Calculated properties

crystal & space group & method & result & lab value \\
\hline
tetragonal Sn$_2$MgCaSr$_2$ & P$\bar{4}$m2 & r2SCAN+rVV10 & density 4.05 g/cm³; energy above competing phases 29 meV/atom; cohesive energy 3.20 eV/atom & - \\
Ag1 Cd1 F3 & R3c, rhombohedral & r2SCAN meta-GGA & density 6.13 g/cm³; energy above competing phases 41 meV/atom; cohesive energy 3.23 eV/atom & - \\
orthorhombic GaNS$_2$Cl$_6$ & Imm2 & r2SCAN+D4 & density 1.95 g/cm³; energy above competing phases 83 meV/atom & - \\
cubic WThK$_2$O$_6$ & Fm$\bar{3}$m & r2SCAN meta-GGA & density 6.48 g/cm³; energy above competing phases 99 meV/atom; cohesive energy 6.08 eV/atom & - \\
orthorhombic Tl$_3$PbBr$_5$ (trithallium lead pentabromide) & P2$_1$2$_1$2$_1$ & r2SCAN+rVV10 & density 6.98 g/cm³; energy above competing phases -3 meV/atom; cohesive energy 2.95 eV/atom & density 6.8 g/cm³ (orthorhombic) \\
orthorhombic Cu$_4$Zr$_3$Si$_4$ & Immm & r2SCAN meta-GGA & density 6.51 g/cm³; energy above competing phases -6 meV/atom; cohesive energy 5.29 eV/atom; states at Fermi level 0.44 per eV per atom & - \\
MgCu2Al & P63/mmc & r2SCAN meta-GGA & density 5.03 g/cm³; energy above competing phases 46 meV/atom; cohesive energy 3.47 eV/atom; states at Fermi level 0.25 per eV per atom & - \\
cubic TaBaO$_3$ & Pm$\bar{3}$m & r2SCAN+rVV10 & density 8.95 g/cm³; energy above competing phases 30 meV/atom; cohesive energy 7.04 eV/atom; states at Fermi level 0.23 per eV per atom & - \\
trigonal Pd$_2$Te$_4$Se$_3$ & P3m1 & r2SCAN+rVV10 & density 7.25 g/cm³; energy above competing phases 20 meV/atom; cohesive energy 3.22 eV/atom; states at Fermi level 0.30 per eV per atom & - \\
triclinic HfGa$_5$Sm$_3$O$_{14}$ & P1 & r2SCAN meta-GGA & density 6.82 g/cm³; energy above competing phases 64 meV/atom & - \\
cubic KBH$_4$ (potassium borohydride) & F$\bar{4}$3m & r2SCAN meta-GGA & density 1.07 g/cm³; energy above competing phases 22 meV/atom; cohesive energy 3.16 eV/atom & density 1.178 g/cm³ (cubic) \\
cubic BaCsP & F$\bar{4}$3m & r2SCAN+rVV10 & density 4.07 g/cm³; energy above competing phases 190 meV/atom; cohesive energy 2.92 eV/atom & - \\
MgPd2Cd2 & I4/mmm & r2SCAN meta-GGA & density 8.87 g/cm³; energy above competing phases 21 meV/atom; cohesive energy 2.88 eV/atom; states at Fermi level 0.36 per eV per atom & - \\
NaAlTe2 & I-42d & r2SCAN+rVV10 & density 3.84 g/cm³; energy above competing phases 8 meV/atom; cohesive energy 3.27 eV/atom & - \\
Cs3LaCl6 & Fm-3m & r2SCAN+rVV10 & density 2.93 g/cm³; energy above competing phases 120 meV/atom; cohesive energy 3.91 eV/atom & - \\
tetragonal LiB$_3$ & P4$_2$/mmc & r2SCAN meta-GGA & density 1.73 g/cm³; energy above competing phases 12 meV/atom; cohesive energy 5.30 eV/atom & - \\
orthorhombic Ni$_2$MgY$_2$ & Cmmm & GGA-PBE & density 5.04 g/cm³; energy above competing phases -8 meV/atom; cohesive energy 4.26 eV/atom; states at Fermi level 0.78 per eV per atom & - \\
CaRh2Ge2 & I4/mmm & r2SCAN meta-GGA & density 7.27 g/cm³; energy above competing phases -109 meV/atom; cohesive energy 5.01 eV/atom; states at Fermi level 0.27 per eV per atom & - \\
tetragonal AuZr$_3$H$_2$ & P4$_2$/mmc & r2SCAN meta-GGA & density 8.72 g/cm³; energy above competing phases 75 meV/atom; cohesive energy 4.66 eV/atom; states at Fermi level 0.49 per eV per atom & - \\
orthorhombic Na$_2$Rb & Imma & GGA-PBEsol & density 1.39 g/cm³; states at Fermi level 0.56 per eV per atom & - \\
Be2GeSe4 & I-4 & r2SCAN+rVV10 & density 4.74 g/cm³; energy above competing phases 34 meV/atom; cohesive energy 3.87 eV/atom & - \\
LiCuMgTe2 & P3m1 & GGA-PBE & density 5.06 g/cm³; energy above competing phases 74 meV/atom; cohesive energy 2.90 eV/atom & - \\
tetragonal NbP (niobium phosphide) & I4$_1$md & r2SCAN meta-GGA & density 6.44 g/cm³; energy above competing phases -166 meV/atom; cohesive energy 6.02 eV/atom; states at Fermi level 0.05 per eV per atom & density 6.54 g/cm³ (tetragonal, theoretical density) \\
orthorhombic InKCl$_2$F$_2$ & Cmcm & r2SCAN meta-GGA & density 3.13 g/cm³; energy above competing phases 4 meV/atom; cohesive energy 3.60 eV/atom & - \\
orthorhombic Ru$_2$Lu$_3$Ge$_3$ & Cmcm & r2SCAN meta-GGA & density 10.36 g/cm³; energy above competing phases -4 meV/atom; cohesive energy 5.48 eV/atom; states at Fermi level 0.33 per eV per atom & - \\
zirconium carbosulfide MAX phase & - & r2SCAN+rVV10 & density 6.10 g/cm³; energy above competing phases -54 meV/atom; cohesive energy 7.28 eV/atom; states at Fermi level 0.17 per eV per atom & density 6.2 g/cm³ \\
hexagonal Os$_3$CsO$_9$ & P6/mmm & r2SCAN meta-GGA & density 8.15 g/cm³; energy above competing phases -22 meV/atom; cohesive energy 5.18 eV/atom; states at Fermi level 0.35 per eV per atom & - \\
triclinic Bi$_2$RbBr$_7$ & P$\bar{1}$ & r2SCAN+rVV10 & density 5.05 g/cm³; energy above competing phases 6 meV/atom; cohesive energy 2.70 eV/atom & - \\
tetragonal CaNa$_5$Rb$_2$H$_4$ & P4/mmm & r2SCAN meta-GGA & density 1.59 g/cm³; energy above competing phases 40 meV/atom; cohesive energy 1.75 eV/atom; states at Fermi level 0.26 per eV per atom & - \\
trigonal InGeO$_3$ & P$\bar{3}$1m & r2SCAN meta-GGA & density 5.32 g/cm³; energy above competing phases 19 meV/atom; cohesive energy 4.69 eV/atom & - \\
tetragonal AgKTe$_2$ & P4/mbm & r2SCAN+rVV10 & density 5.10 g/cm³; energy above competing phases 98 meV/atom; cohesive energy 2.76 eV/atom & - \\
rhombohedral GaPtO$_2$ & R$\bar{3}$m & r2SCAN meta-GGA & density 11.00 g/cm³; energy above competing phases 32 meV/atom; cohesive energy 4.95 eV/atom; states at Fermi level 0.12 per eV per atom & - \\